Within DFT-r2SCAN, the (101) symmetric tilt grain boundary about the [010] axis in θ-CuAl2, with Ni replacing Cu (areal solute density 1.08 atoms/nm²) (remark: not checked against measurements; a lower structure of the clean boundary exists) is found to have a segregation energy from the same sort of site in bulk CuAl2 (negative if bound) at the most stable site of -0.10 eV.